First-principles data

formula	symmetry	case	method	result
Sc3FeC4	Immm	(010) surface, 6.5 Å film	DFT-r2SCAN	work function 4.12 eV
W₃Ta	P4/mmm	Mo_W (next to 8 W), 1 in every 24 substituted	DFT-r2SCAN	DOS within ~0.4 eV of EF 0.383 states/eV per atom